According to DFT (r2SCAN), the (001) surface of CuZrF6 (#12) (8.3-Å-thick slab) has a largest spin moment on one atom of 0.820 μB. According to hybrid DFT (HSE06), the (11-20) surface of CsMnBiCl6 (#149) (6.8-Å-thick slab) has a largest spin moment on one atom of 4.465 μB.